Simulation summary

With PBEsol, we obtain for the (001) Ag<sub>8</sub>Sn surface (No. 139) (film thickness 6.1 Å) (remark: doubtful) a density of states within about 0.2 eV of the Fermi energy of 0.255 states/eV per atom.
Calculations on the (001) surface of ScNbB3 (Cmcm) (6.2 Å film) with r2SCAN+D3(BJ) yield a density of states within about 0.2 eV of the Fermi energy of 0.473 states/eV per atom.
Calculations on the (110) surface of Tl2RuCl2Br4 (C2/m) (22.6 Å film) with PBEsol yield a density of states within about 0.2 eV of the Fermi energy of 0.565 states/eV per atom, a degree of spin polarisation around E<sub>F</sub> of -89.96 % and a largest on-site spin moment of 1.196 Bohr magnetons.
With PBEsol, we obtain for Y<sub>5</sub>RuCu<sub>4</sub> (No. 123) a density of states within about 0.2 eV of the Fermi energy of 0.633 states/eV per atom, a Voigt–Reuss–Hill shear modulus of 40.56 GPa, an aggregate Young's modulus Y (VRH) of 105.0 GPa, an elastic stiffness coefficient c<sub>11</sub> of 146.4 GPa, an elastic stiffness coefficient c<sub>12</sub> of 54.70 GPa and an elastic stiffness coefficient c<sub>13</sub> of 56.78 GPa.
Calculations on a (010) film of NbW2Mo (about 9 Å thick (on the ordered crystal's own axes), with Co for the outermost Mo) with rev-vdW-DF2 (remark: doubtful) yield a density of states within about 0.2 eV of the Fermi energy of 1.039 states/eV per atom.
Calculations on the (10-10) YPtNi surface (No. 189) (film thickness 17.6 Å) with PBEsol yield a density of states within about 0.2 eV of the Fermi energy of 0.656 states/eV per atom.
Calculations on a 2D sheet of WMoVSe<sub>6</sub> (No. 8) (2-layer) with rVV10 yield a density of states within about 0.2 eV of the Fermi energy of 0.237 states/eV per atom, a degree of spin polarisation around E<sub>F</sub> of -36.95 % and a largest on-site spin moment of 0.682 Bohr magnetons.
With r2SCAN, we obtain for a film with its surfaces parallel to the (0001) planes of Fe<sub>2</sub>Co<sub>2</sub>Ge (film thickness ~12 Å, plane indexed on the ordered lattice) a density of states within about 0.2 eV of the Fermi energy of 0.429 states/eV per atom, a degree of spin polarisation around E<sub>F</sub> of -16.42 % and a largest on-site spin moment of 3.163 Bohr magnetons.
With PBEsol, we obtain for the (100) surface of DyIr2Si2 (I4/mmm) (8.1 Å film) (remark: doubtful) a density of states within about 0.2 eV of the Fermi energy of 1.977 states/eV per atom.
Calculations on the (10-10) Y<sub>3</sub>PtAl<sub>3</sub>Ge<sub>2</sub> surface (No. 189) (film thickness 18.0 Å) with LDA yield a density of states within about 0.2 eV of the Fermi energy of 0.368 states/eV per atom.
Calculations on the (11-20) MoRuGe surface (No. 187) (film thickness 6.3 Å) with r2SCAN yield a density of states within about 0.2 eV of the Fermi energy of 0.759 states/eV per atom.
Calculations on the (110) surface of Hf4ZrC5 (I4/m) (15.5 Å film) with PBEsol yield a density of states within about 0.2 eV of the Fermi energy of 0.141 states/eV per atom.